Computed values

compound  case  method  remark  result
adsorbate-free Ge(001)-(2x1)  band of the Si-H stretch of SiH3 bonded to Si (the higher in wavenumber of 2 such; one mode per cell) at the reacting site after the step Si2H6(g) → Si2H5* + H* (at neighbouring atoms of two dimers in one row (bare Ge and bare Ge)), 2.6 nm² cell  r2SCAN+rVV10  not checked against measurements; this method's intensities are noisy on Si and Ge, and weak ones by twofold or more; the product may have lower forms  infrared intensity (per cell, field normal to the surface) 1.1 km/mol
otherwise H-passivated (110) surface of Si  band of the antisymmetric stretch of H bonded to two Si (one mode per cell) at the reacting site after the step SiH2CH3* → SiH* + CH4(g) (at two bonded surface atoms (Si-SiH2CH3 and Si-H)), 1.3 nm² cell  r2SCAN+rVV10  the product may have lower forms  harmonic wavenumber 1567 cm-1; harmonic wavenumber with D in place of H 1108 cm-1
single Al adatom on a freestanding 1T-HfS2 monolayer  -  rev-vdW-DF2  such values missed their lab check  transition level above valence band (+2/+1) 0.07 eV; transition level below conduction band (+2/+1) 1.15 eV; transition level relative to the vacuum level (+2/+1) -6.45 eV
(001) slab of Hf0.5Zr0.5O2 in the monoclinic P21/c phase between shorted Ru(0001) capacitor plates  8 cation planes thick, ordered alloy, clamped to the polar phase's lattice, twofold axis a along the polar phase's long axis, hcp Ru strained to fit the film, abrupt single-domain model  LDA on r2SCAN+rVV10 geometries  the same calculation in HSE06 missed its lab check; the electrode is strained by up to 5.9%  electron barrier (mean of both interfaces) 0.98 eV; hole barrier (mean of both interfaces) 2.75 eV
clean amorphous InGaZnO4  surface O atom (bonded to Ga, and to C of the adsorbate; 0.3 Å below the adsorbate-free surface's top heavy atom) beside reacted CF2 (split into CF (on Ga and O) and F (on Ga and Zn)), coverage 0.86 per nm²  r2SCAN ΔSCF on r2SCAN+rVV10 geometries  its lab check passed, but had no case like this; one small patch, and a learned potential made the glass; other products may be lower; less sure, as electrons probably drifted into a level that the hole pulls down  core-level O 1s binding energy (from the vacuum level of the adsorbate-free surface, calibrated to one measured line) 539.73 eV; core-level O 1s binding-energy shift (relative to the substrate's own line) 3.69 eV; final-state (screening) part of the O 1s shift (relative to the substrate's own line) 1.14 eV
CH3CH2CH2CH2(ads) on W(110)  -  rev-vdW-DF2  -  shortest bond from adsorbate C to surface W 2.26 Å; shortest bond from adsorbate H to surface W 2.00 Å; longest C-H bond length within the adsorbate 1.18 Å; longest C-C bond length within the adsorbate 1.53 Å
solid Co(C5Me5)(cod)  molecular crystal, space group P21/c, 4 formula units per primitive cell  r2SCAN-D4//rev-vdW-DF2  the same calculation in rev-vdW-DF2 missed its lab check on differences between like compounds  static sublimation energy (no vibrations) 99.0 kJ/mol; sublimation enthalpy at 298 K (estimated as the static energy minus 2RT) 94.1 kJ/mol; D4 dispersion part of the static sublimation energy 68.8 kJ/mol
SiH2I2/α-quartz SiO2(0001), geminal silanol density 9.7 nm⁻²  coverage 0.70 per nm², intact  rev-vdW-DF2//r2SCAN+rVV10  the same calculation in r2SCAN+rVV10 missed its lab check  adsorption energy (negative if bound) -0.37 eV
the reaction SiH2Cl2* → SiH2Cl* + Cl* on Mo(110)  -  harmonic transition-state theory on optB88-vdW//rev-vdW-DF2  the same calculation in rev-vdW-DF2 missed its lab check on barriers; it probably has a faster way to split  log10 of the forward rate constant in s⁻¹ (200 °C) 12.6; log10 of the forward rate constant in s⁻¹ (300 °C) 12.6; log10 of the forward rate constant in s⁻¹ (400 °C) 12.6; log10 of the backward rate constant in s⁻¹ (300 °C, per site at unit coverages) 3.9; log10 of the reaction probability per collision from the gas (300 °C) 0.0
interstitial H at the coincidence interface of Si-terminated CoSi2(111) with N-terminated wurtzite AlN(000-1)  one solute atom per 1.10 nm², matched at 9:13 surface cells, rotated by 13.9°, AlN strained by 0.7% and 0.7%  DFT (PBEsol)  not checked against measurements; an idealized interface, with no sites tried inside the AlN  segregation energy from an interstitial site in bulk CoSi2 (negative if bound) (most stable site) -1.04 eV
aminated m-HfO2(001) with 3.8 bridging NH2 and 3.8 bridging OH per nm²  etch step *Hf + *OH + HCl(g) → *Hf-Cl + H2O(g) (HCl turning OH into H2O), 1.06 nm² cell  r2SCAN+rVV10  not checked against measurements; other bonds change too; the surface is metastable, as it has a lower form  reaction energy (from the separated reactants to the separated products) 0.80 eV; reaction energy (from the separated reactants to the adsorbed products, before desorption) -1.43 eV; desorption energy of the gaseous product 2.23 eV
diamond (C)  substitutional Al, charge -1, atom: C with 3 C at 1.50 Å and 1 Al at 1.77 Å, 1.8 Å from the defect  PBEsol ΔSCF on r2SCAN geometries  such values missed their lab check  core-level C 1s binding-energy shift (relative to the perfect crystal) -2.99 eV
Ru(0001): cyclo[C(C)CHCHCHCH]* → cyclo[C(C)CCHCHCH]* + H*  -  harmonic transition-state theory on r2SCAN+rVV10//rev-vdW-DF2  the same calculation in rev-vdW-DF2 missed its lab check on barriers  log10 of the forward rate constant in s⁻¹ (200 °C) 5.8; log10 of the forward rate constant in s⁻¹ (300 °C) 7.1; log10 of the forward rate constant in s⁻¹ (400 °C) 8.1; log10 of the backward rate constant in s⁻¹ (300 °C, per site at unit coverages) 8.0
hydrogen-covered (0001) surface of 4H-SiC  reaction NH2(g) + H* → NH3(g) (abstraction by a radical) at a surface Si atom, 0.98 nm² cell  transition-state theory on rev-vdW-DF2//r2SCAN+rVV10  r2SCAN+rVV10 missed its lab check on barriers  log10 of the rate of crossing the barrier in s⁻¹ (from the gas at 1 Torr, per free site, 1100 °C) 4.7; log10 of the rate of crossing the barrier in s⁻¹ (from the gas at 1 Torr, per free site, 1350 °C) 4.8; log10 of the rate of crossing the barrier in s⁻¹ (from the gas at 1 Torr, per free site, 1600 °C) 4.8
W/a-Al2O3/W junction with (110)-oriented electrodes  O atom (bonded to 2 Al at 1.81 Å and 1 W at 2.12 Å; 2.1 Å into the amorphous Al2O3 from the electrode's outer plane) in a stack  PBEsol ΔSCF on r2SCAN geometries  atoms' shifts narrowly missed their lab check; one small model of the interface; the stack has a lower, rebuilt form; the shift's zero is unsure by a few tenths of an eV  core-level O 1s binding-energy shift (relative to the mean line 3 to 5.5 Å from the metal in the amorphous Al2O3) -1.36 eV; initial-state part of the O 1s shift (relative to the mean line 3 to 5.5 Å from the metal in the amorphous Al2O3) -0.27 eV; final-state (screening) part of the O 1s shift (relative to the mean line 3 to 5.5 Å from the metal in the amorphous Al2O3) -1.09 eV
a C dangling bond (backed by three Si) near the interface of nitrided SiO2 on the polar faces of 4H-SiC  0.9 Å into the 4H-SiC from interface 2, the C face, (000-1), of 4H-SiC against nitrided SiO2, total charge 0, reaction: C• + H2 → C-H + H  r2SCAN+rVV10  one path at one site in one model; the same calculation in HSE06 missed its lab check  energy of the initial state relative to the neutral dangling bond alone and H2 in the gas 0.52 eV; energy of the transition state relative to the neutral dangling bond alone and H2 in the gas 0.64 eV; energy of the final state relative to the neutral dangling bond alone and H2 in the gas 0.56 eV; reaction energy from separated reactants to separated products 0.35 eV
bare TiN(100) surface  MoCl5 adsorbed on a full inhibitor layer of butylphosphonic acid (bound by BuPO3H2 → PC4H10O3* + ½ H2; 5.6 per nm²), less one molecule per cell,, 1.78 nm² cell  transition-state theory on r2SCAN+rVV10  not checked against measurements; each molecule is taken to wait as the bound ion; the adsorbed precursor is ionized, so this holds only at about one per cell; with estimated vibrations  Arrhenius activation energy of molecular desorption (400 °C) 1.59 eV; log10 of the prefactor of molecular desorption in s⁻¹ (400 °C) 16.8; log10 of the rate constant of molecular desorption in s⁻¹ (250 °C) 1.5; log10 of the rate constant of molecular desorption in s⁻¹ (400 °C) 5.0; log10 of the rate constant of molecular desorption in s⁻¹ (550 °C) 7.1
an isolated pair of neutral F and As atoms  lowest electronic state found, relative to the separate atoms  scalar-relativistic MP2  not checked against measurements; less sure, as one determinant describes the pair poorly  interaction energy (0.25 Å apart) 3657.4 eV
reaction NH2* + O* → NH* + OH* on the Al/Rh-terminated RhAl(110) surface  -  harmonic transition-state theory on RPBE//rev-vdW-DF2  -  log10 of the forward rate constant in s⁻¹ (200 °C, per site at unit coverages) 1.5; log10 of the forward rate constant in s⁻¹ (300 °C, per site at unit coverages) 3.5; log10 of the forward rate constant in s⁻¹ (400 °C, per site at unit coverages) 4.9; log10 of the backward rate constant in s⁻¹ (300 °C, per site at unit coverages) 4.5
an isolated pair of neutral Fe and Rh atoms  lowest electronic state found, head-on collision, by centre-of-mass energy  scalar-relativistic MP2  not checked against measurements; less sure, as one determinant describes the pair poorly; far from CCSD(T), as second order isn't enough  distance of closest approach (at 1 eV) 1.593 Å; distance of closest approach (at 3 eV) 1.551 Å
Hf on S's site in free-standing monolayer 2H-WS2  -  rev-vdW-DF2  a lower bound, as the guest's own compounds aren't counted; not checked against measurements  formation energy when neutral (W-rich, with Hf from hcp Hf) 2.04 eV; formation energy when neutral (S-rich, with Hf from hcp Hf) 3.28 eV
Mo/Cu(110) (single adatom, 3% biaxial compression)  -  r2SCAN+rVV10  the adatom is metastable, as it's lower once it enters or rearranges the surface; the adatom is partly embedded, or the surface buckles under it  distance to the nearest Cu atom (at its lowest site) 2.53 Å; height above the clean surface's outermost atom (at its lowest site) 0.86 Å; Bader charge (at its lowest site) 0.45 e; magnitude of its Hirshfeld spin moment (at its lowest site) 3.00 μB
the gas-phase ion-pair formation e⁻ + Fe(CO)2(NO)2 → Fe(CO)2(NO)⁺ + NO⁻ + e⁻  -  r2SCAN-D4//ωB97X-D3(BJ)  not checked against measurements  thermochemical threshold energy at 0 K 9.95 eV
a-Al2O3 with an OH site density of 7.2 sites/nm²  reaction O-H* + CoCp2 → O-Co(C5H5)* + CpH (CoCp2 = bis(cyclopentadienyl)cobalt), 1.11 nm² cell  HSE06-D3(BJ)//r2SCAN+rVV10  not checked against measurements; its electronic state is in doubt; one patch of a glass that a learned potential made; the slab has a lower form  reaction energy (from the separated reactants to the separated products) 0.23 eV; desorption energy of the gaseous product 0.18 eV